First-principles data

r2SCAN run on monoclinic RhNi2CoLa8 (space group P2/m) finished: atomic volume = 30.8 Å3/atom
r2SCAN run on monoclinic Ti2ScS4 (space group C2/m) finished: electron occupation of the 3d subshell per scandium atom = 1.7, electron occupation of the 3d subshell per titanium atom = 2.8, band center ε_3d − EF of occupied Ti states = -2.79 eV, electron occupation of the 3p subshell per sulfur atom = 4.7, band center ε_3p − EF of occupied S states = -4.33 eV
r2SCAN run on Pt6AuB3 (space group P1) finished: ε′(633 nm) = -1.2, dielectric loss factor ε″ at 633 nm wavelength = 21
HSE06 run on monoclinic BiPm2K3Se6 (space group C2/m) (remark: 4f levels left out) finished: computed minimum direct band gap = 3.42 eV